DFT results

| Crystal | Space group | System | Method | Remark | Formation energy [eV per atom] | experimental value |
|---|---|---|---|---|---|---|
| B2 CoSi | - | - | SevenNet-l3i5 (machine-learned potential) | - | -0.44 | CoSi (P213): formation enthalpy -100 kJ/mol (298 K) |
| Ti₆VSiC₄ | P-6m2 | - | SevenNet-l3i5 (machine-learned potential) | - | -0.71 | - |
| GeTaCSn | Pmm2 | - | DFT (r2SCAN) | - | 0.54 | - |
| WAu | Pm-3m | - | LAK | - | 1.06 | - |
| InAlO₃ | R3m | - | DFT (LDA) | doubtful: it includes the strain energy of another functional's geometry | -2.19 | - |
| Pb₂SeTe | C2/m | C2/m order | LAK | doubtful: it includes the strain energy of another functional's geometry | -0.51 | - |
| Y₃PbC | Pm-3m | - | DFT (r2SCAN) | - | -0.77 | - |
| Sn₄S₇Te | R3m | - | DFT-PBEsol | - | -0.37 | - |
| WC₂ | P6₂22 | - | PET-MAD-S 1.6 (machine-learned potential) | - | 1.23 | - |
| GeSiO3 | Amm2 | - | DFT-PBE | - | -1.87 | - |
| Be₄AgZn | F-43m | - | DFT-PBE | - | 0.02 | - |
| PdPt3Ge2Si2 | Pm | - | MACE-MPA-0 (machine-learned potential) | - | -0.57 | - |
| Co2PdNi2 | R-3m | - | DFT-PBE | doubtful: it includes the strain energy of another functional's geometry | 0.10 | - |
| TiBiFe2O6 | R3 | - | DFT-PBEsol | - | -1.74 | - |
| In₂NP | P3m1 | - | DFT-PBEsol | doubtful: it includes the strain energy of another functional's geometry | 0.07 | - |
| LaBiGa₂O₆ | R32 | - | MACE-MPA-0 (machine-learned potential) | - | -2.21 | - |